* trigonal B$_{4}$AsP$_{3}$ in P3m1, No. 156: HSE bulk modulus calculated with the HSE06 hybrid functional 167 GPa, shear modulus (HSE06) 165 GPa, E (HSE06) 372 GPa